{"compound": "elemental silicon-I", "system": "Zn_i defect, zero net charge", "method": "DFT (PBEsol)", "remark": "from a small supercell, whose images affect the defect strongly", "d(Zn–Si) for the 4 closest Si atoms [Å]": 2.45, "longitudinal force constant ΦL(Zn–Si) for the 4 Si atoms nearest to Zn [eV/Å²]": 4.0, "distance from Zn to each of its 5th through 10th closest Si neighbors [Å]": 2.75, "k_stretch(Zn–Si) for the 5th–10th nearest Si [eV/Å²]": 1.5}